formula & space group & system & method & adsorption energy of OOH by RPBE [eV] \\
\hline
pyrochlore Mn$_{2}$Tl$_{2}$O$_{7}$ & - & (1 1 1) surface & RPBE & 4.49 \\
Ir$_{2}$AlO$_{6}$ & Cmmm, no. 65 & (0 1 0) surface, slab: large & RPBE & 4.13 \\
Pt8Ag14F & P3m1 & (0001) surface & RPBE & 4.47 \\